Calculated properties

crystal, symmetry, system, method, result
rhombohedral MoVNb₂C₄, "R3m, #160", -, r²SCAN, density 7.556 g/cm³; mean distance to the nearest neighbour 2.165 Å; lattice constant a 3.099 Å; lattice constant c 30.19 Å; mean distance from the Nb site to its 6 nearest neighbours 2.220 Å
HgTl2PbCl4, C2/m, -1% biaxial strain in the (100) plane, QSGW, calculated smallest direct gap 4.346 eV
tetragonal Cd₂Pt₂La, "I4/mmm, #139", in the unit cell of LaPt₂Sn₂, HSE06, calculated band gap 0.00 eV
cubic RuTaAs, "F4̄3m, #216", "(111) in-plane biaxial strain of +3%, no out-of-plane cell relaxation", GGA-PBEsol, "energy relative to the unstrained cell 41.43 meV/atom; mean in-plane stress, positive in tension 12.23 GPa"